DFT results

crystal; symmetry; method; calculated band gap [eV]
SrCa(O₂)₂; P4/mmm, #123; hybrid DFT (HSE06); 4.8
KBa4O4; I4/m; hybrid DFT (HSE06); 0.1
Si₄₀C₃₉; I4̄, #82; hybrid DFT (HSE06); 1.0
NaTh₂Ga₂Ge₂N₂; R3̄m, #166; r2SCAN+rVV10; 0.0
La₃AlS₆; Cmc2₁, #36; hybrid DFT (HSE06); 3.1
HgCd₂O₂(OH)Cl; C2/m, #12; G0W0 with spin-orbit coupling; 3.1
InTaO₃; Pm3̄m, #221; DFT (r2SCAN); 0.0
Zn₂AsCl; I4̄2d, #122; hybrid DFT (HSE06); 2.3